SrPt2B2C in I4/mmm
functional: r2SCAN meta-GGA
mass per unit volume: 10.52 g cm⁻³
energy relative to competing phases: 37 meV per atom
cohesion energy: 6.09 eV/atom
N(E_F): 0.13 per eV per atom

dirubidium manganese tetrachloride in I4/mmm
functional: r2SCAN+rVV10
mass per unit volume: 3.06 g cm⁻³
energy relative to competing phases: -3 meV per atom
cohesion energy: 3.56 eV/atom
measured: density = 2.96 g/cm³ (K2NiF4 type, pycnometry)

lithium aluminum iodide in Pmn2_1
functional: r2SCAN+rVV10
mass per unit volume: 4.15 g cm⁻³
energy relative to competing phases: 36 meV per atom
cohesion energy: 2.81 eV/atom

ZnInGeN3 in P21
functional: r2SCAN meta-GGA
mass per unit volume: 6.44 g cm⁻³
energy relative to competing phases: 44 meV per atom
cohesion energy: 3.90 eV/atom

Ac2Cu in R-3m
functional: r2SCAN meta-GGA
mass per unit volume: 7.97 g cm⁻³
cohesion energy: 3.72 eV/atom
N(E_F): 1.117 per eV per atom

BaIn2Te4 in P1
functional: r2SCAN+rVV10
mass per unit volume: 5.46 g cm⁻³
cohesion energy: 3.38 eV/atom

Nb2Be in I4/mcm
functional: r2SCAN meta-GGA
mass per unit volume: 7.27 g cm⁻³
energy relative to competing phases: 13 meV per atom
cohesion energy: 5.67 eV/atom
N(E_F): 0.73 per eV per atom

Na2PtH2 in Fdd2
functional: r2SCAN meta-GGA
mass per unit volume: 4.88 g cm⁻³
energy relative to competing phases: 78 meV per atom
cohesion energy: 2.80 eV/atom

Bi4GaB11S24 in P1
functional: r2SCAN+rVV10
mass per unit volume: 3.36 g cm⁻³
cohesion energy: 4.36 eV/atom

Ca2MgGaN3 in Cm
functional: r2SCAN meta-GGA
mass per unit volume: 3.62 g cm⁻³
cohesion energy: 4.23 eV/atom

Nb2Sn in I4/mmm
functional: r2SCAN meta-GGA
mass per unit volume: 8.80 g cm⁻³
cohesion energy: 5.53 eV/atom
N(E_F): 0.418 per eV per atom

Lu2InH2 in I4/mmm
functional: r2SCAN meta-GGA
mass per unit volume: 9.67 g cm⁻³
energy relative to competing phases: -40 meV per atom
cohesion energy: 3.83 eV/atom
N(E_F): 0.22 per eV per atom

BaZnSi in P6_3/mmc
functional: r2SCAN+rVV10
mass per unit volume: 4.82 g cm⁻³
energy relative to competing phases: -23 meV per atom
cohesion energy: 3.38 eV/atom
N(E_F): 0.22 per eV per atom

CsCd2Sb2 in I4/mmm
functional: r2SCAN meta-GGA
mass per unit volume: 5.71 g cm⁻³
cohesion energy: 1.94 eV/atom
N(E_F): 0.343 per eV per atom

barium iodate in R3
functional: r2SCAN meta-GGA
mass per unit volume: 4.54 g cm⁻³
energy relative to competing phases: 97 meV per atom
cohesion energy: 3.44 eV/atom
measured: Ba(IO3)2 (C2/c): density = 5.23 g/cm³ (293 K)

KInTe2 in I4/mcm
functional: r2SCAN+rVV10
mass per unit volume: 5.01 g cm⁻³
energy relative to competing phases: -95 meV per atom
cohesion energy: 3.03 eV/atom